First-principles data

r2SCAN+rVV10 run on hydroxylated monoclinic ZrO2(-111), with 4.5 bridging OH per nm², reaction O-H* + Ru(EtCp)2 → O-Ru(EtCp)* + EtCpH (Ru(EtCp)2 = bis(ethylcyclopentadienyl)ruthenium), 1.33 nm² cell finished: product-state length of the newly formed Ru–O bond = 1.88 Å
r²SCAN run on Σ11 (332)[1-10] symmetric tilt grain boundary in CsCl-type RuAl (remark: not checked against measurements) finished: grain boundary energy per unit area = 1.293 J/m2, area-normalized excess volume = 0.24 Å
r²SCAN run on sapphire (Al2O3), Ge on the Al site complexed with Si on the Al site (GeAl–SiAl), charge state -2 finished: avg. Bader charge (3 O sites, 1.8 Å from defect center) = -1.67 e, avg. Bader charge (3 O sites, 2.5 Å from defect center) = -1.60 e, Bader charge of one Al atom 3.2 Å from the defect center = 2.52 e, avg. Bader charge (3 O sites, 3.4 Å from defect center) = -1.64 e, avg. Bader charge (3 O sites, 4.1 Å from defect center) = -1.69 e, Bader charge of one Al atom 4.4 Å from the defect center = 2.51 e
PBE0-D3(BJ)//ωB97X-D3(BJ) run on the gas-phase dissociation CuF(OH) → Cu(OH) + F (remark: not checked against measurements; the double hybrid and the other functionals disagree) finished: bond cleavage energy at 0 K = 3.94 eV
scalar-relativistic MP2 run on isolated system of one neutral cadmium atom and one neutral osmium atom, lowest-energy state found, with respect to the isolated atoms (remark: not checked against measurements; lacks spin-orbit coupling, which matters here) finished: pair interaction energy at an interatomic distance of 1.1 Å = 176.4 eV, pair interaction energy at an interatomic distance of 1.2 Å = 114.9 eV, pair interaction energy at an interatomic distance of 1.3 Å = 74.96 eV, pair interaction energy at an interatomic distance of 1.4 Å = 50.17 eV, pair interaction energy at an interatomic distance of 1.5 Å = 32.66 eV, pair interaction energy at an interatomic distance of 1.6 Å = 21.72 eV
r²SCAN run on alpha-quartz SiO2 (P3221), Cr on Si's site, net spin 1 μB at charge +1 and 2 μB at charge 0 (remark: this method missed its lab check) finished: E(0/+1) - E_VBM = 1.24 eV, E_CBM - E(0/+1) = 5.37 eV
GGA-PBEsol run on cubic diamond (C), substitutional Zn (ZnC), defect charge +1, spin magnetic moment 3 μB (remark: its small supercell probably lowers the symmetry; from a small supercell, whose images affect the defect strongly) finished: d(Zn–C) for the 4 closest C atoms = 1.81 Å, k_stretch(Zn–C) for the 4 nearest C atoms = 19.0 eV/Å²
HSE run on O vacancy in amorphous In–Ga–Zn–O with a cation ratio In:Ga:Zn of 3:2:1, site-averaged (3 sites), O site coordinated by 1 In + 2 Ga, EF = E_CBM, reference ½O2 (remark: a learned potential made the glass; not checked against measurements; some of its traps are shallow in r2SCAN, and may ionise in a larger cell) finished: energy required to form the defect in charge state 0 = 3.90 eV
r²SCAN run on Cu2O (Pn-3m), Cl on O's site, charge +1 (remark: such values missed their lab check, which had only other elements) finished: initial-state Cu 2p core-level binding-energy shift relative to the perfect crystal, averaged over 4 atoms 2.1 Å from the defect center = 0.89 eV, initial-state Cu 2p core-level binding-energy shift relative to the perfect crystal, averaged over 12 atoms 3.5 Å from the defect center = 0.59 eV
r2SCAN + T-matrix and Boltzmann transport run on cubic GaAs, Ge on the As site (GeAs), net charge -1 per defect, number density 1 x 10^20/cm^3, scattering by free charge carriers excluded (remark: this method missed its lab check on dopants that give free carriers; the defect's scattering is probably a little low; the change in the bonds probably reaches beyond the atoms calculated) finished: mean phonon relaxation rate due to defect scattering at 0.5 THz = 0.0014 ns⁻¹, mean phonon relaxation rate due to defect scattering at 1 THz = 0.029 ns⁻¹, mean phonon relaxation rate due to defect scattering at 1.5 THz = 0.32 ns⁻¹, mean phonon relaxation rate due to defect scattering at 2 THz = 5.1 ns⁻¹, mean phonon relaxation rate due to defect scattering at 3 THz = 6.1 ns⁻¹, mean phonon relaxation rate due to defect scattering at 4 THz = 0.27 ns⁻¹
ωB97X-D3(BJ) run on gaseous ZnMe(CF3)⁺, doublet, cation of: methyl(trifluoromethyl)zinc finished: distance from the Zn centre to the nearest ligand C atom = 1.976 Å, longest Zn–C distance from the central atom to a ligand = 2.291 Å, angle C-Zn-C = 179 degrees
PBEsol ΔSCF on r2SCAN+rVV10 geometries run on bare (100)-oriented silicon surface with asymmetric dimers in a primitive (2×2) pattern, C atom (bonded to 3 H and Al; one of 2 alike) of intact adsorbed AlMe2(OiPr), surface coverage 0.85 nm⁻² (remark: its lab check passed, but had no case like this; at best metastable, as a reacted form is lower) finished: binding energy Eb of the carbon 1s level with respect to the vacuum level of the surface without adsorbates (calibrated to one measured line) = 288.32 eV
rev-vdW-DF2 on r2SCAN+rVV10 geometries run on single Nb atom on freestanding pristine monolayer GaS (remark: the same calculation in r2SCAN+rVV10 missed its lab check; the top is a crossing of two electronic states; the highest hop lies on one face, not in the crossing) finished: ETS (through-sheet penetration, free atom = 0) = -1.70 eV
rev-vdW-DF2 run on unmodified tungsten (110), ordered monolayer of the carboxylic acid C9H18O2 (R-COOH → RCOO* + ½ H2, R = octyl), Γ = 4.04 molecules nm⁻², 2/cell (remark: a carboxylate has bent over, and binds through its carbon too) finished: number of tail bonds in the gauche conformation = 0 per cell, average number of bonds to the surface = 4 per molecule, mean d(O_mol–W_surf) = 2.15 Å, mean d(C_mol–W_surf) = 2.49 Å
r2SCAN+rVV10 run on amorphous-phase Al2SiO5, reaction Si-O + H2O → Si-OH + H-O of one molecule with one Si-O bond, one 1.61 Å bond taken as typical, in a 144° Si–O–Si linkage with 4 O on the attacked Si and 2 Si on the leaving-group O, on reaching the transition state (remark: a learned potential made the glass; other bonds change too; the highest of 2 saddles; a higher saddle may lie on the way) finished: Bader charge on the attacked Si atom = 3.25 e, partial charge (Bader) on the leaving O = -1.56 e, Bader charge on the O atom of the molecule = -1.40 e, QTAIM charge of the transferred H atom = 0.63 e
r²SCAN run on bixbyite In2O3 (Ia-3), vacancy of O next to interstitial H, in its lowest form at each charge (remark: the pair may not be bound; not checked against measurements) finished: minimum principal component of the elastic dipole tensor, charge state +3, Fermi level at the valence band maximum (positive for expansion) = 7.8 eV, intermediate principal component of the defect elastic dipole in charge state +3, Fermi energy at the valence-band maximum, positive for a defect that expands the host = 10.6 eV, highest elastic dipole principal value for the defect with charge +3, Fermi level at the top of the valence band (expansion positive) = 12.4 eV
r²SCAN run on NiAl (Pm-3m), free-standing 0.61 nm thick (110) film, 3 atomic layers, with 8.6 F atoms/nm² adsorbed in an ordered layer on the top face, 300 K, current along [1-10] (remark: not checked against measurements) finished: ballistic-limit G/W (chemical potential shift Δμ = -0.2 eV) = 7.15 G₀/nm, ballistic-limit G/W (chemical potential shift Δμ = -0.1 eV) = 7.19 G₀/nm, ballistic-limit G/W (chemical potential shift Δμ = +0.1 eV) = 6.69 G₀/nm, ballistic-limit G/W (chemical potential shift Δμ = +0.2 eV) = 6.52 G₀/nm
r2SCAN+rVV10 run on brookite TiO2 with 1 Ba substituting for Ti and 1 O vacancy per 16 formula units, most stable of the configurations tested, unstressed, P1 space group (remark: not checked against measurements; the brookite cell is partly reconstructed; the brookite cell's phonons weren't tested) finished: smallest lattice constant = 5.156 Å, length of the second-longest cell vector = 5.460 Å, largest lattice constant = 9.314 Å, cell volume divided by the number of formula units = 32.78 Å³, largest displacement magnitude u_max from ideal positions = 1.18 Å
ωB97M-V//ωB97X-D3(BJ) run on gas-phase dissociation S2Cl2⁺ → SCl⁺ + SCl, parent molecule: disulfur dichloride (remark: not checked against measurements) finished: dissociation energy at 0 K = 2.86 eV
r2SCAN+rVV10//rev-vdW-DF2 run on MoOCl adsorbed on the Si-terminated Mo3Si(110) surface (remark: the same calculation in rev-vdW-DF2 missed its lab check) finished: adsorption energy (negative values indicate binding) = -5.09 eV, formation energy (reference phases: Mo(s), HCl(g), H2O(g), H2(g)) = -1.82 eV
PBE0-D3(BJ) run on the gas-phase reaction ZrF3Cl → ZrF2Cl + F (remark: not checked against measurements) finished: bond dissociation enthalpy at 298 K = 631.2 kJ/mol, ΔS(298 K, 1 bar) for the reaction = 145 J/(mol K)
r2SCAN + T-matrix and Boltzmann transport run on ZnInGaO4 (R3m), W on Zn's site, ordered model, charge +4, no free-carrier scattering, 1e20 defects/cm³ (remark: this method missed its lab check on dopants that give free carriers; the defect's scattering is probably a little low; the real, disordered material conducts heat much less well) finished: mean phonon relaxation rate due to defect scattering at 0.5 THz = 0.13 ns⁻¹, mean phonon relaxation rate due to defect scattering at 1 THz = 2.4 ns⁻¹, mean phonon relaxation rate due to defect scattering at 1.5 THz = 17 ns⁻¹, mean phonon relaxation rate due to defect scattering at 2 THz = 130 ns⁻¹, mean phonon relaxation rate due to defect scattering at 3 THz = 150 ns⁻¹, mean phonon relaxation rate due to defect scattering at 4 THz = 180 ns⁻¹
GGA-PBEsol run on non-polar orthorhombic (Pbcn) HfO2 with Sr on 3.12% of the cation sites and compensating vacancies on 1.56% of the O sites, stress-free, one quasi-random Hf31SrO63 cell (remark: not checked against measurements) finished: energy relative to the polar orthorhombic Pca2_1 phase = 76.5 meV per formula unit
a collision-limit estimate on ωB97M(2)//PBE0-D3(BJ) with Lindemann falloff run on gas-phase reaction Sc(Me-amd)3 → Sc(Me-amd)2 + Me-amd, Me-amd: N,N'-dimethylacetamidinate (remark: not checked against measurements) finished: log10 of the upper limit to the rate constant in s⁻¹ at 300 °C in 100 Pa of N2 = -22.8
HSE06 on r2SCAN+rVV10 geometries run on monoclinic (P21/c) ZrO2 with Al on 6.25% of the cation sites, Y on 6.25% of the cation sites and compensating vacancies on 3.12% of the O sites, stress-free, one quasi-random Zr28Al2Y2O62 cell (remark: not checked against measurements; a more distorted form of the stress-free polar phase is lower) finished: energy relative to the polar orthorhombic Pca2_1 phase = -65.1 meV per formula unit
RPBE//rev-vdW-DF2 run on self-adsorbed atomic Mo on Mo(111), slab area 1.2 × 10⁻¹⁴ cm² per cell (remark: not checked against measurements) finished: mean formation energy per adsorbate under Mo-rich conditions (μ_Mo of the bulk solid) at 0.8 nm⁻² = 0.17 eV, mean formation energy per adsorbate under Mo-rich conditions (μ_Mo of the bulk solid) at 5.8 nm⁻² = -0.02 eV, mean formation energy per adsorbate under Mo-rich conditions (μ_Mo of the bulk solid) at 17.5 nm⁻² = 0.01 eV
r2SCAN-D4//ωB97X-D3(BJ) run on dissociative ionization of gaseous LuS by electron impact to give Lu + S⁺ + 2 e⁻ (remark: not checked against measurements; includes a large, rough spin-orbit shift; an atom's spin-orbit lowering may be too small) finished: thermodynamic energy threshold E_thr at 0 K = 15.82 eV
r2SCAN-D4//ωB97X-D3(BJ) run on reaction CoH(CO)2(g) + e⁻ → CoH(CO)(g) + CO⁺(g) + 2e⁻ (remark: not checked against measurements) finished: thermodynamic energy threshold E_thr at 0 K = 15.11 eV
rev-vdW-DF2 run on CH3CH2I(ads) on Ru(0001) with an initial EtCp coverage of 1.9 per nm², slab area 1.59 × 10⁻¹⁴ cm² per cell finished: shortest I–Ru bond length between adsorbate and surface = 2.71 Å, longest C-H bond length in the adsorbate = 1.11 Å, length of the C–C bond in the adsorbed state = 1.50 Å, d(C–I) in the adsorbate = 2.34 Å
r²SCAN run on amorphous oxide with a metal composition of In:Ga:Zn = 1:1:4, Zn atom (bonded to 3 O; to 4 O without the defect; 2.46 Å from the defect) at an O vacancy (charge +2; the missing O was bonded to 1 In and 3 Zn; nearest metals In at 2.0 Å, Zn at 2.4 Å, Zn at 2.4 Å, Zn at 2.5 Å and Zn at 3.1 Å) (remark: not checked against measurements; a learned potential made the glass; without the cell's charged background, about 0.2 eV higher per unit of positive charge; with the core hole its sign may differ) finished: initial-state Zn 1s core-level binding energy shift relative to the Zn average in the defect-free film = 0.62 eV, change in the atom's initial-state Zn 1s binding energy on introducing the defect = 1.04 eV
r2SCAN+rVV10 run on polar orthorhombic (Pca21) ZrO2 with Y on 6.25% of the cation sites and compensating vacancies on 1.56% of the O sites, (001) film, +2% biaxial strain, one Zr30Y2O63 SQS, lowest-barrier unconstrained switching path found, 32 f.u. (remark: not checked against measurements; the path passes a structure below both polar states) finished: transition-state energy for polarization switching, relative to the initial polar state = 10.9 meV per formula unit
LAK on r2SCAN geometries run on 3C polytype of SiC (F-43m) with indium substituting for 3.12% of the carbon at a dopant density of 1.5×10²¹ cm⁻³, neutral dopants in a periodic supercell, undoped r2SCAN lattice parameters, without SOC (remark: not checked against measurements) finished: calculated mean energy of the second-lowest minority-spin impurity band in the gap (above the valence band edge) = 2.05 eV, calculated bottom of the second-lowest minority-spin impurity band in the gap (above the valence band edge) = 1.94 eV, calculated top of the second-lowest minority-spin impurity band in the gap (above the valence band edge) = 2.28 eV, filling of the second-lowest minority-spin impurity band in the gap = 51 %, share on In of the second-lowest minority-spin impurity band in the gap = 31 %, fraction of the second-lowest minority-spin in-gap impurity band localized on the neighbors of In = 26 %